{"formula": "ScAl5As5Se", "sg": "No. 1", "xc": "r2SCAN", "volume [Å³ per atom]": 18.8}
{"formula": "indium vanadate-III", "case": "(001)-plane biaxial strain: +1%", "xc": "HSE06+BSE", "binding energy of the lowest direct exciton [eV]": 1.170, "energy of the lowest bright exciton [eV]": 3.861, "refractive index at 589 nm with excitons": 2.073}
{"formula": "SrBiFeTiO6", "sg": "No. 146", "xc": "HSE06", "remark": "not the ground state", "bulk modulus [GPa]": 116}
{"formula": "C2N2S2Se", "sg": "No. 62", "case": "ε_biax = +3.6% in the (001) plane, all other strains zero", "xc": "HISS", "calculated smallest direct gap [eV]": 4.006, "hole mass (harmonic mean over directions) [m_e]": 2.396}
{"formula": "platinum iron nickel silicide Pt2FeNi2Si2", "sg": "No. 12", "case": "120° spin-spiral state", "xc": "PBEsol", "remark": "doubtful", "energy relative to the parallel start [meV per Fe atom]": 20.75}
{"formula": "platinum diselenide", "sg": "No. 205", "xc": "HSE06", "remark": "doubtful: it includes the strain energy of another functional's geometry", "energy of formation [eV per atom]": -0.19}
{"formula": "intermetallic TaNi7", "sg": "No. 187", "xc": "r2SCAN", "volume [Å³ per atom]": 11.2}
{"formula": "TiV5Cr2", "sg": "I4/mmm", "xc": "PBEsol", "remark": "doubtful", "shear modulus (Hill average) [GPa]": 37.32, "Poisson's ratio (Hill average)": 0.412}
{"formula": "intermetallic FeCo4Mn", "sg": "No. 191", "xc": "r2SCAN", "energy of formation [eV per atom]": 0.11}
{"formula": "intermetallic ZrInAl2", "sg": "No. 123", "xc": "PBEsol", "remark": "without LO-TO splitting", "top optical phonon [cm⁻¹]": 293}
{"formula": "BaCuSeF", "sg": "No. 129", "xc": "LDA", "volume [Å³ per atom]": 19.1}
{"formula": "sodium tantalum oxide NaTaO2", "sg": "No. 194", "xc": "MACE-MPA-0 (machine-learned potential)", "remark": "without LO-TO splitting", "top optical phonon [cm⁻¹]": 607}
{"formula": "lithium scandium niobium oxide LiSc2NbO6", "sg": "No. 146", "xc": "HSE06", "calculated smallest direct gap [eV]": 5.624, "median energy of the optical transitions [eV]": 10.01}
{"formula": "cubic palladium disulfide", "case": "at 4 GPa", "xc": "SCAN", "density of states within about 0.4 eV of the Fermi level [states/eV per atom]": 0.539}
{"formula": "intermetallic VWMoMn", "sg": "No. 131", "xc": "SevenNet-l3i5 (machine-learned potential)", "volume [Å³ per atom]": 13.9}
{"formula": "K2BiSbO4", "sg": "No. 5", "xc": "r2SCAN", "lowest optical phonon at the zone centre (negative if imaginary) [cm⁻¹]": 64.44, "mean electronic relative permittivity": 3.771, "long-wavelength refractive index (mean over directions)": 1.942}